Calculated properties

r2SCAN+rVV10 gives the band of the O-H stretch of hydrogen-bonded OH bonded to Si (one mode per cell) at the reacting site after the step O-SiMe3* + WF6 → O-WF5* + SiMe3F (earlier: SiMe3(NMe2) binds at O-H and loses NMe2 as HNMe2) on α-cristobalite SiO2(101) with 4.9 single silanols per nm² (1.6 nm² cell) (remark: such values missed their lab check in r2SCAN+rVV10; the product may have lower forms; rough for a hydrogen-bonded group) an anharmonic wavenumber (Morse estimate) of 3591 cm-1.